When a two-dimensional (2D) nanosheet of AsSbI6 is calculated with PET-OMat-S (machine-learned potential), the lowest zone-center optical phonon frequency (negative if imaginary) is 24.60 cm⁻¹.
We ran DFT (LDA) on a sheet of Ga4SeS3 (-0.8% uniaxial strain in its plane, at right angles to a shortest lattice vector) and found that its electron effective mass is 0.23 m₀.
We ran DFT-PBEsol on α-Al and found that its bulk modulus K is 83 GPa. Measurements on Al (Fm-3m) find a bulk modulus of 77 GPa (approximate value).
When SrTiO3 (Amm2) (+1.5% uniaxial strain along [001]) is calculated with DFT (LDA) (remark: doubtful), the strain energy is 2.278 meV per atom and the applied uniaxial stress (σ > 0 for tension) is 3.911 GPa.